Calculated properties

monoclinic K₃NaFeCl₆ in C2/m
functional: r2SCAN+U+rVV10
electron band mass: 27.00 m_e